First-principles data

We ran r2SCAN on FeSb3 in Im-3 and found that its DOS within ~0.4 eV of EF is 0.446 states/eV per atom, its spin polarization around the Fermi energy is -78.77 % and its maximum spin magnetic moment on a single atom is 1.280 μ_B.

We ran r2SCAN on an arsenic dopant on a silicon site in ThSiS in #139 (1-in-10 replacement) and found that its DOS within ~0.4 eV of EF is 0.210 states/eV per atom.

When ordered Ti2Ta0.5Nb0.5Ru3 in #38 is calculated with optB88-vdW (remark: doubtful), the DOS within ~0.4 eV of EF is 0.623 states/eV per atom.

We ran vdW-DF2 on a zirconium dopant on an yttrium site in MgYAg in #157 (1-in-9 replacement) and found that its DOS within ~0.4 eV of EF is 0.894 states/eV per atom.